Calculated properties

formula	symmetry	case	method	remark	result
triclinic Re₃Ta₃S₁₁Cl	P1	close pair	r2SCAN+D3(BJ)	-	lattice constant a 7.846 Å; b 9.253 Å; cell parameter along the c axis 10.40 Å; shortest Cl···Cl pair distance d_min 3.216 Å
rhombohedral SnCrV₃Te₈	R3m	neutral tellurium monovacancy (v(Te)) (next to 1 Sn and 3 V), 26-atom cell	DFT (PBEsol)	-	maximum spin magnetic moment on a single atom 3.066 μB
trigonal LaCa₄Sr₂	P3m1	-	DFT (PBEsol)	-	stiffness matrix element C33 33.39 GPa; stiffness matrix element C44 7.49 GPa; νH 0.316; polycrystalline longitudinal sound velocity 3.146 km s⁻¹; speed of sound (shear waves, polycrystal) 1.633 km s⁻¹; ΘD (elastic) 156.1 K
BaAg2AlSe4	I222	(010) surface, 10.7 Å film	r2SCAN+SOC	-	density of states N(E) averaged over approximately EF ± 0.2 eV 0.420 states/eV per atom
In₅Ag₁₂Au₂	-	(100)-oriented film, about 13 Å thick (on the ordered crystal's own axes)	DFT (PBEsol)	-	density of states N(E) averaged over approximately EF ± 0.2 eV 0.357 states/eV per atom
(112̄0) hexagonal BaKSb surface	P6₃/mmc	6.0 Å film	DFT (r2SCAN)	-	surface energy 0.4 J/m²
trigonal GaCu₂Y₃Mg₃	P31m	neutral copper monovacancy (V(Cu)), 27-atom cell, from the pure elements	PET-OMAD-S (machine-learned potential)	-	E_form 1.0 eV
Y2Sc2GaN5	R-3m	neutral N vacancy (next to 6 Y), 30-atom cell	DFT (r2SCAN)	-	calculated widest band gap in the vicinity of the Fermi level 0.829 eV; calculated E_gap (HOMO-LUMO) 0.000 eV
TaTi2Fe	Ama2	-	EAM (force field)	doubtful: it relaxed to a cell whose proportions differ from the given one's by over 8%	speed of sound (shear waves, polycrystal) 2.299 km s⁻¹; ΘD (elastic) 303.6 K
(110) tetragonal Ag₄PdMg₅ surface	P4/mmm	9.2 Å film	DFT (PBEsol)	-	surface energy 1.0 J/m²
(010) orthorhombic Sn₄InSr surface	Immm	7.0 Å film	DFT (r2SCAN)	doubtful	work function φ 4.0 eV
monoclinic Tl₅Cl₃Br₂	C2/m	-	DFT (PBEsol)	-	lowest zone-centre optic mode frequency (negative when imaginary) 20.37 cm-1
triclinic Na₂BSO₄F₃	P1̄	lead replacing sodium (Pb(Na)) (next to 3 F and 3 O), 1 in 8	hybrid DFT (HSE06)	-	substitutional energy 4.5 eV
orthorhombic Rh₃Mg₂Si	Cmmm	-	DFT (PBEsol)	-	density of states N(E) averaged over approximately EF ± 0.4 eV 0.236 states/eV per atom; Hill-averaged shear modulus GH 88.38 GPa; Hill Young's modulus EH 224.1 GPa; νH 0.268; polycrystalline longitudinal sound velocity 5.980 km s⁻¹; speed of sound (shear waves, polycrystal) 3.367 km s⁻¹
Co3AgCu2	P3m1	(11-20) surface, 7.7 Å film	DFT (r2SCAN)	-	density of states N(E) averaged over approximately EF ± 0.2 eV 0.544 states/eV per atom; degree of spin polarisation around EF -40.82 %; maximum spin magnetic moment on a single atom 2.110 μB
BaGaSbF	P4/nmm	(100) surface, 4.8 Å film	TM	doubtful	density of states N(E) averaged over approximately EF ± 0.2 eV 0.630 states/eV per atom